Computed values

[HSE06 hybrid DFT] zinc oxide (ZnO), pair made of gallium incorporated on the zinc sublattice and silver incorporated on the zinc sublattice (Ga_Zn–Ag_Zn), charge +1, spin 1/2, about C1 symmetry, nucleus: Zn with 4 O at 1.96 to 1.99 Å, 3.07 Å from the atom with the most spin (remark: the isotropic part lacks core polarization): isotropic part of the zinc-67 hyperfine coupling = -5.69 MHz, b(⁶⁷Zn) (hyperfine convention A∥ = a + 2b) = 0.78 MHz
[DD-PBE0 on HSE06 geometries] wurtzite GaN (space group P63mc), As on N's site next to Zn on Ga's site, charge 0, spin 1/2, about Cs symmetry, nucleus: Zn with 3 N at 1.96 Å and 1 As at 2.37 Å, part of the defect, 2.37 Å from the atom with the most spin (remark: the isotropic part lacks core polarization): isotropic part of the zinc-67 hyperfine coupling = -30.7 MHz, b(⁶⁷Zn) (hyperfine convention A∥ = a + 2b) = 12.2 MHz
[HSE06 hybrid DFT] α-Al2O3, pair made of zinc incorporated on the aluminum sublattice and carbon incorporated on the oxygen sublattice (Zn_Al–C_O), charge 0, spin 1/2, about C1 symmetry, nucleus: Zn with 4 O at 1.93 to 2.11 Å, part of the defect, 2.46 Å from the atom with the most spin (remark: this charge is never the stable one; the isotropic part lacks core polarization): isotropic part of the zinc-67 hyperfine coupling = -0.75 MHz, b(⁶⁷Zn) (hyperfine convention A∥ = a + 2b) = 3.50 MHz
[HSE06 hybrid DFT] indium gallium zinc oxide (InGaZnO4) (space group P2/m), pair made of a zinc-on-gallium antisite defect and tungsten incorporated on the indium sublattice (Zn_Ga–W_In), Ga and Zn ordered in rows, charge +1, spin 1/2, on the In site with 6 O at a mean 2.19 Å, about C1 symmetry, nucleus: Zn with 5 O at 1.96 to 2.25 Å, part of the defect, 3.68 Å from the atom with the most spin (remark: the isotropic part lacks core polarization): isotropic part of the zinc-67 hyperfine coupling = 1.20 MHz, b(⁶⁷Zn) (hyperfine convention A∥ = a + 2b) = 0.07 MHz
[r²SCAN on HSE06 geometries] aluminum nitride (AlN), pair made of zinc incorporated on the aluminum sublattice and beryllium incorporated on the aluminum sublattice (Zn_Al–Be_Al), charge +1, spin 3/2, about Cs symmetry, nucleus: Zn with 4 N at 1.91 to 2.17 Å, part of the defect, 5.13 Å from the atom with the most spin (remark: a lower, rearranged state exists; a state with opposed spins is lower; the ground state is unsure; the isotropic part lacks core polarization): isotropic part of the zinc-67 hyperfine coupling = -36.6 MHz, b(⁶⁷Zn) (hyperfine convention A∥ = a + 2b) = -1.26 MHz
[HSE06 hybrid DFT] cubic In2O3, pair made of zinc incorporated on the indium sublattice and nitrogen incorporated on the oxygen sublattice (Zn_In–N_O), charge +1, spin 1/2, on the In site with 6 O at a mean 2.19 Å, about C1 symmetry, nucleus: Zn with 5 O at 2.02 to 2.15 Å, part of the defect, 2.34 Å from the atom with the most spin (remark: the isotropic part lacks core polarization): isotropic part of the zinc-67 hyperfine coupling = -23.8 MHz, b(⁶⁷Zn) (hyperfine convention A∥ = a + 2b) = -1.91 MHz
[DD-PBE0 on HSE06 geometries] Si, pair made of zinc on a lattice site and tellurium on a lattice site (Zn_Si–Te_Si), charge +1, spin 1/2, about Cs symmetry, nucleus: Zn with 3 Si at 2.32 to 2.39 Å and 1 Te at 2.69 Å, part of the defect, 2.39 Å from the atom with the most spin (remark: probably depends on the cell's size; the isotropic part lacks core polarization): isotropic part of the zinc-67 hyperfine coupling = -13.3 MHz, b(⁶⁷Zn) (hyperfine convention A∥ = a + 2b) = 8.08 MHz
[DD-PBE0 on HSE06 geometries] β-Ga2O3 (space group C2/m), pair made of zinc incorporated on the gallium sublattice and indium incorporated on the gallium sublattice (Zn_Ga–In_Ga), charge 0, spin 1/2, on the Ga site with 4 O at a mean 1.84 Å and the Ga site with 6 O at a mean 2.00 Å, about Cs symmetry, nucleus: Zn with 4 O at 1.88 to 2.02 Å, part of the defect, 2.02 Å from the atom with the most spin (remark: the isotropic part lacks core polarization): isotropic part of the zinc-67 hyperfine coupling = -19.2 MHz, b(⁶⁷Zn) (hyperfine convention A∥ = a + 2b) = 3.11 MHz